Q: What does DFT-HSE06 give for an N vacancy near the interface of pseudomorphic Al0.25Ga0.75N on GaN(0001) (6.2 Å into the GaN from interface 2, the N face, (000-1), of GaN against Al0.25Ga0.75N, at a site bonded to 4 Ga) (remark: one site in one model; this method missed its lab check)?
A: The isotropic Ga-69 hyperfine coupling of the atom with the most spin (charge state +2) is 66.7 MHz.